formula & case & method & remark & mean hop length along the easiest endless path [Å] \\
\hline
excess oxygen atom in a-Ta$_{50}$C$_{25}$N$_{25}$ & ensemble average over cells & r2SCAN on a learned potential's geometries & a learned potential made the glass & 1.4 \\
excess oxygen atom in a-W$_{2}$C & ensemble average over cells & r2SCAN on a learned potential's geometries & an unconverged hop may be higher; a learned potential made the glass & 1.4 \\
excess oxygen atom in a-Ta$_{75}$Si$_{25}$ & ensemble average over cells & r2SCAN on a learned potential's geometries & a learned potential made the glass & 1.4 \\
excess oxygen atom in a-Ru$_{37}$Ta$_{37}$N$_{26}$ & ensemble average over cells & r2SCAN on a learned potential's geometries & an unconverged hop may be higher; a learned potential made the glass & 1.2 \\
excess carbon atom in a-W$_{2}$N & ensemble average over cells & r2SCAN on a learned potential's geometries & a learned potential made the glass & 1.3 \\
excess oxygen atom in a-Ti$_{37}$Al$_{27}$C$_{36}$ & ensemble average over cells & r2SCAN on a learned potential's geometries & a learned potential made the glass & 1.2 \\
an extra N atom in amorphous Ta36Si14N50 & mean over cells & r2SCAN on a learned potential's geometries & exchange with the host's own atoms wasn't searched, and may be easier; a learned potential made the glass & 1.3 \\